Simulation summary

| Formula | Space group | System | Theory | avg. distance from Te to its 6 NNs [Å] | avg. distance from S to its 6 NNs [Å] |
|---|---|---|---|---|---|
| In4HgSeTeS | P2/m, monoclinic | superlattice period 1 + 1 | r²SCAN | 3.050 | 2.918 |